{"compound": "LuCmV2O8", "space_group": "I-4m2, #119", "method": "r2SCAN meta-GGA", "Cm-site μ_spin magnitude (incl. SO coupling) [μB]": 6.20, "net spin magnetisation including spin-orbit coupling [μB per formula unit]": 6.83}